{"compound": "C49 HfSi2", "space_group": "Cmcm", "method": "r2SCAN meta-GGA", "ratio of the second-greatest to the greatest of the three principal plasma energies": 0.92, "share of sunlight that a flat surface absorbs [%]": 46, "transmittance of daylight through a film 10 nm thick [%]": 18, "plasmonic quality −ε1/ε2 at 633 nm": 0.00, "reflectance at 633 nm [%]": 53, "contrast of the reflectance between polarisations at 633 nm [points]": 3}
{"compound": "Ta₃Te₂", "space_group": "I4/mmm", "method": "r2SCAN+rVV10", "ratio of the second-greatest to the greatest of the three principal plasma energies": 1, "share of sunlight that a flat surface absorbs [%]": 49, "transmittance of daylight through a film 10 nm thick [%]": 28, "plasmonic quality −ε1/ε2 at 633 nm": 0.00, "reflectance at 633 nm [%]": 49, "contrast of the reflectance between polarisations at 633 nm [points]": 12}
{"compound": "CaAl₃", "space_group": "P6₃/mmc", "method": "r2SCAN meta-GGA", "ratio of the second-greatest to the greatest of the three principal plasma energies": 0.93, "share of sunlight that a flat surface absorbs [%]": 28, "transmittance of daylight through a film 10 nm thick [%]": 17, "plasmonic quality −ε1/ε2 at 350 nm": 0.99, "reflectance at 350 nm [%]": 69, "contrast of the reflectance between polarisations at 350 nm [points]": 9}
{"compound": "Mg₅SiSb", "space_group": "P4/mmm", "method": "r2SCAN meta-GGA", "ratio of the second-greatest to the greatest of the three principal plasma energies": 0.68, "share of sunlight that a flat surface absorbs [%]": 33, "transmittance of daylight through a film 10 nm thick [%]": 36, "plasmonic quality −ε1/ε2 at 532 nm": 0.31, "reflectance at 532 nm [%]": 53, "contrast of the reflectance between polarisations at 532 nm [points]": 43}
{"compound": "MnTa₂Si₄N₉", "space_group": "P3m1", "method": "r2SCAN meta-GGA", "ratio of the second-greatest to the greatest of the three principal plasma energies": 1, "share of sunlight that a flat surface absorbs [%]": 76, "transmittance of daylight through a film 200 nm thick [%]": 22, "plasmonic quality −ε1/ε2 at 555 nm": 0.00, "reflectance at 555 nm [%]": 21, "contrast of the reflectance between polarisations at 555 nm [points]": 1}
{"compound": "WSi", "space_group": "P-6m2", "method": "r2SCAN meta-GGA", "ratio of the second-greatest to the greatest of the three principal plasma energies": 0.79, "share of sunlight that a flat surface absorbs [%]": 51, "transmittance of daylight through a film 10 nm thick [%]": 39, "plasmonic quality −ε1/ε2 at 633 nm": 0.00, "reflectance at 633 nm [%]": 40, "contrast of the reflectance between polarisations at 633 nm [points]": 0}
{"compound": "In₆Ga", "space_group": "Pbcm", "method": "r2SCAN meta-GGA", "ratio of the second-greatest to the greatest of the three principal plasma energies": 0.86, "share of sunlight that a flat surface absorbs [%]": 11, "transmittance of daylight through a film 10 nm thick [%]": 14, "plasmonic quality −ε1/ε2 at 633 nm": 2.37, "reflectance at 633 nm [%]": 89, "contrast of the reflectance between polarisations at 633 nm [points]": 4}
{"compound": "La₃Mg₂P₂Se₂", "space_group": "R-3m", "method": "r2SCAN+rVV10", "ratio of the second-greatest to the greatest of the three principal plasma energies": 1, "share of sunlight that a flat surface absorbs [%]": 54, "transmittance of daylight through a film 200 nm thick [%]": 3, "plasmonic quality −ε1/ε2 at 555 nm": 0.00, "reflectance at 555 nm [%]": 17, "contrast of the reflectance between polarisations at 555 nm [points]": 2}
{"compound": "Ag₅In₁₂Sn", "space_group": "I422", "method": "r2SCAN meta-GGA", "ratio of the second-greatest to the greatest of the three principal plasma energies": 1, "share of sunlight that a flat surface absorbs [%]": 16, "transmittance of daylight through a film 10 nm thick [%]": 16, "plasmonic quality −ε1/ε2 at 633 nm": 1.51, "reflectance at 633 nm [%]": 83, "contrast of the reflectance between polarisations at 633 nm [points]": 2}
{"compound": "InAsS", "space_group": "P2₁/m", "method": "r2SCAN+rVV10", "remark": "only rough, in a semimetal", "ratio of the second-greatest to the greatest of the three principal plasma energies": 0.52}
{"compound": "La₂Sc₂O", "space_group": "P4/mmm", "method": "r2SCAN meta-GGA", "ratio of the second-greatest to the greatest of the three principal plasma energies": 0.87, "share of sunlight that a flat surface absorbs [%]": 40, "transmittance of daylight through a film 10 nm thick [%]": 31, "plasmonic quality −ε1/ε2 at 633 nm": 0.39, "reflectance at 633 nm [%]": 59, "contrast of the reflectance between polarisations at 633 nm [points]": 2}
{"compound": "Ca2GeSi3", "space_group": "Imm2", "method": "r2SCAN meta-GGA", "ratio of the second-greatest to the greatest of the three principal plasma energies": 0.96, "share of sunlight that a flat surface absorbs [%]": 41, "transmittance of daylight through a film 10 nm thick [%]": 40, "plasmonic quality −ε1/ε2 at 555 nm": 0.00, "reflectance at 555 nm [%]": 43, "contrast of the reflectance between polarisations at 555 nm [points]": 5}